Computed values

When one Re atom on free-standing graphene with a six-atom hole (one ring) (where it lands) is calculated with r2SCAN+rVV10, the Re Bader charge is 1.17 e and the shortest Re–C interatomic distance is 2.14 Å.
When Re solute atom at an Cu lattice site, coherent TB on (111), in Cu (Fm-3m, no. 225) is calculated with r2SCAN meta-GGA, the QTAIM charge of Re in the site adjacent to the fault plane is 0.02 e, the shortest interatomic distance from Re at the site adjacent to the fault plane (closest site) is 2.555 Å, the Bader charge of Re far from the fault is 0.01 e, the shortest interatomic distance to Re at a site far from the fault is 2.558 Å and the relaxation volume at a bulk-like site far from the fault plane is 4.4 Å³.
We ran r2SCAN (VASP) on Re substituting for Ru at an intrinsic stacking fault (ISF) on (111) in Ru (Fm-3m, no. 225) and found that its QTAIM charge of Re in the site adjacent to the fault plane is 0.4 e, its distance from Re on the site closest to the fault plane to its nearest Ru neighbor is 2.617 Å, its off-center displacement of Re at the site closest to the fault plane is 0.00 Å, its Bader charge of Re far from the fault is 0.4 e, its d_min(Re–Ru) far from the fault is 2.679 Å and its Re off-site displacement (far from the fault plane) is 0.00 Å.
We ran r2SCAN meta-GGA on an Re atom dissolved interstitially in amorphous Ta4N5 (largest-void insertion with ionic relaxation, mean of the per-site values) (remark: a learned potential made the glass) and found that its q_Bader(Re) at the energy minimum is 0.26 e, its atomic volume of Re at its relaxed site from Bader analysis is 16.9 Å³, its magnetic moment of Re at rest is 0.0 Bohr magnetons and its minimum interatomic distance to Re at its resting site is 2.04 Å.